1. monoclinic HfO2 (space group P21/c), W on Hf's site next to interstitial H, charge -1, spin 1, about C1 symmetry: HSE06 total net spin on hydrogen atoms 0.07 electrons, total net spin on hafnium atoms 0.06 electrons, total net spin on oxygen atoms 0.39 electrons, total net spin on tungsten atoms 1.47 electrons
2. tetragonal SrTiO3 (space group I4/mcm), Mg on Ti's site next to interstitial H, charge 0, spin 1/2, about C1 symmetry: DD-PBE0 on HSE06 geometries (remark: this charge is never the stable one; some of the distortion may be the host's own) total net spin on hydrogen atoms 0.00 electrons, total net spin on magnesium atoms 0.00 electrons, total net spin on oxygen atoms 1.06 electrons, total net spin on strontium atoms -0.01 electrons, total net spin on titanium atoms -0.05 electrons
3. ordered Hf<sub>0.5</sub>Zr<sub>0.5</sub>O<sub>2</sub> (space group Pc, #7), H<sub>i</sub>-Sc<sub>Hf</sub> pair, polar orthorhombic phase, Hf and Zr in alternate (001) planes, charge +1, spin 1/2, about C1 symmetry: PBEsol on HSE06 geometries total net spin on hydrogen atoms 0.00 electrons, total net spin on hafnium atoms -0.01 electrons, total net spin on oxygen atoms 1.04 electrons, total net spin on scandium atoms -0.01 electrons, total net spin on zirconium atoms -0.02 electrons
4. cubic yttria, H<sub>i</sub>-N<sub>O</sub> pair, charge -1, spin 1/2, about C1 symmetry: r²SCAN on HSE06 geometries (remark: this charge is never the stable one) total net spin on hydrogen atoms 0.00 electrons, total net spin on nitrogen atoms 0.01 electrons, total net spin on oxygen atoms 0.38 electrons, total net spin on yttrium atoms 0.61 electrons
5. baddeleyite (zirconium dioxide), H<sub>i</sub>-Sc<sub>Zr</sub> pair, charge -1, spin 1/2, about C1 symmetry: DD-PBE0 on HSE06 geometries (remark: this charge is never the stable one) total net spin on hydrogen atoms 0.06 electrons, total net spin on oxygen atoms 0.27 electrons, total net spin on scandium atoms 0.01 electrons, total net spin on zirconium atoms 0.67 electrons